Rb2MoCl4Br2 in #139 was studied in optPBE-vdW, where its density of states N(E) averaged over approximately EF ± 0.4 eV equals 0.420 states/eV per atom, its spin polarization near EF equals 99.71 % and its largest on-site spin moment equals 1.639 Bohr magnetons. Ta3In in Pm-3n was studied in rev-vdW-DF2, where its density of states N(E) averaged over approximately EF ± 0.4 eV equals 1.234 states/eV per atom. Within optPBE-vdW, neutral V(Nb) in Ti4NbCN4 in #160 (40-site supercell) is found to have a density of states N(E) averaged over approximately EF ± 0.4 eV of 0.357 states/eV per atom. Within DFT (PBEsol), S(O) (site 7 of 8) in CaLa3Ti4O12 in #6 (on 1 of 24 sublattice sites) is found to have a density of states N(E) averaged over approximately EF ± 0.4 eV of 0.385 states/eV per atom. BaAg6P2 in P4/mmm was studied in DFT (PBEsol), where its density of states N(E) averaged over approximately EF ± 0.4 eV equals 0.284 states/eV per atom. Within r2SCAN+D3(BJ), In(Mg) in Ca4MgAg in #123 (doped with 25% indium) is found to have a density of states N(E) averaged over approximately EF ± 0.4 eV of 0.780 states/eV per atom. A neutral Zr vacancy (site 1 of 2) in Zr8ZnN4 in P-1 (26-atom cell) was studied in r2SCAN+SOC, where its density of states N(E) averaged over approximately EF ± 0.4 eV equals 0.587 states/eV per atom. NaCd4As3 in R-3m was studied in DFT (r2SCAN), where its density of states N(E) averaged over approximately EF ± 0.4 eV equals 0.056 states/eV per atom. Neutral H(i) in Ca2RhPd in #225 (32-site supercell) was studied in OFR2, where its density of states N(E) averaged over approximately EF ± 0.4 eV equals 0.402 states/eV per atom. Within r2SCAN-L, Bi substituting for Zr (site 1 of 2) in Zr2Ti3NbN6 in P3m1 (1 in 8) is found to have a density of states N(E) averaged over approximately EF ± 0.4 eV of 0.407 states/eV per atom. In(Ge) (site 1 of 2) in Mn3Fe3Ge2 in #187 (on 1 of 6 sublattice sites) was studied in DFT (r2SCAN), where its density of states N(E) averaged over approximately EF ± 0.4 eV equals 0.675 states/eV per atom, its spin polarization near EF equals -36.74 %, its M_tot per cell equals 54.83 Bohr magnetons and its largest on-site spin moment equals 3.542 Bohr magnetons. Within hybrid DFT (HSE06), neutral Sn(Au) (next to 1 Ag, 6 In and 1 Sn) in AgIn6Au5Sn3 in #1 (30-site supercell) is found to have a density of states N(E) averaged over approximately EF ± 0.4 eV of 0.292 states/eV per atom. Within r2SCAN+D3(BJ), neutral Y(Ir) in Y4RuIr2 in #166 (28-site supercell) is found to have a density of states N(E) averaged over approximately EF ± 0.4 eV of 0.555 states/eV per atom. Within DFT (PBEsol), In(Ga) (site 1 of 2) in Cu11Ga3 in #6 (on 1 of 6 sublattice sites) is found to have a density of states N(E) averaged over approximately EF ± 0.4 eV of 0.300 states/eV per atom. Within r2SCAN+rVV10, Cu(Au) in NiAu2In in #123 (on 1 of 16 sublattice sites) is found to have a density of states N(E) averaged over approximately EF ± 0.4 eV of 0.444 states/eV per atom. CaMgTl2Al in #22 was studied in SOGGA11, where its density of states N(E) averaged over approximately EF ± 0.4 eV equals 0.274 states/eV per atom.